compound & space group & system & theory & remark & specific surface energy [J/m^2] \\
\hline
tetragonal Pb$_{18}$TiGeO$_{22}$ & I4, tetragonal & (101) face & r2SCAN+rVV10 & - & 0.6 \\
A15 Mo3Si & Pm-3n & (221) surface & r2SCAN+rVV10 & - & 3.4 \\
monoclinic CaCu$_{16}$Cd$_7$Si$_8$S$_{32}$ & Cm, monoclinic & (100) face & r²SCAN & - & 0.2 \\
hexagonal NbMnGe & P$\bar{6}$2m, hexagonal & (20$\bar{2}$1) face & r²SCAN & - & 1.9 \\
CdUF6 & Fm-3m & (311) surface & r2SCAN+rVV10 & may be polar & 0.5 \\
monoclinic La$_6$Ga$_{11}$TaO$_{28}$ & C2, monoclinic & (110) face & r²SCAN & - & 1.2 \\
orthorhombic HfRhGa & Pnma, orthorhombic & (101) face & r²SCAN & - & 1.6 \\
tetragonal In$_4$BiTe$_2$ & I4$_1$/amd, tetragonal & (321) face & r2SCAN+rVV10 & - & 0.4 \\
Sc2Cu17 & R-3m & (11-23) surface & r²SCAN & - & 1.6 \\
V20BeSi4C7 & Cmm2 & (011) surface & r²SCAN & - & 3.2 \\
hexagonal ZnMoN$_2$ & P6$_3$mc, hexagonal & (10$\bar{1}$2) face & r2SCAN+rVV10 & - & 2.5 \\
orthorhombic GdFeNi$_4$ & Cmmm, orthorhombic & (021) face & r²SCAN & - & 2.1 \\
Ta$_2$GaC MAX phase & P6$_3$/mmc, hexagonal & (20$\bar{2}$1) face & r²SCAN & - & 2.2 \\
orthorhombic SrAl$_2$O$_4$ & Cmcm, orthorhombic & (130) face & r²SCAN & - & 0.5 \\
ZrCuGa & P63/mmc & (10-12) surface & r²SCAN & - & 1.6 \\
orthorhombic SrLaAl$_3$O$_7$ & Cmm2, orthorhombic & (010) face & r²SCAN & - & 1.6 \\
RbKCO3 & P21/c & (001) surface & r²SCAN & perhaps lowered by a distortion & 0.3 \\
tetragonal HoZrSb & I4/mmm, tetragonal & (001) face & r2SCAN+rVV10 & - & 1.1 \\
monoclinic MnSiO$_3$ & P2$_1$/c, monoclinic & (120) face & r2SCAN+U & - & 1.0 \\
trigonal NiAuIn$_2$ & P$\bar{3}$m1, trigonal & (02$\bar{2}$1) face, NSP calculation & RPBE & - & 0.7 \\
tetragonal Fe$_5$Ni$_3$ & P4/mmm, tetragonal & (201) face & r²SCAN & - & 2.3 \\
Ca15SnGe16O48 & Cm & (11-1) surface & r²SCAN & perhaps lowered by a distortion & 1.3 \\
hexagonal Ti$_2$Ni$_3$Be & P6$_3$/mmc, hexagonal & (10$\bar{1}$1) face & r²SCAN & - & 2.3 \\
tetragonal ScAg$_2$Sn & P4/mmm, tetragonal & (111) face & r²SCAN & - & 0.9 \\
monoclinic TaMoO$_5$ & C2/c, monoclinic & (11$\bar{2}$) face & r2SCAN+U+rVV10 & - & 0.9 \\
tetragonal CdZnSn$_2$As$_4$ & I$\bar{4}$, tetragonal & (312) face & r²SCAN & may be polar & 0.7 \\
cubic CaY$_2$O$_4$ & Fd$\bar{3}$m, cubic & (111) face & r²SCAN & - & 1.6 \\
Ti3NbAl2C2 & P3m1 & (10-10) surface & r²SCAN & - & 2.1 \\
tetragonal Ti$_2$CoRh & P4/mmm, tetragonal & (102) face & r²SCAN & - & 2.0 \\
Cu2CdSnTe2S2 & C2 & (100) surface & r²SCAN & - & 0.3 \\
cubic Li$_2$PdGa & F$\bar{4}$3m, cubic & (100) face & r²SCAN & - & 1.0 \\
triclinic MgPt$_7$(SO$_4$)$_8$ & P$\bar{1}$, triclinic & (101) face & r²SCAN & may be polar & 0.6 \\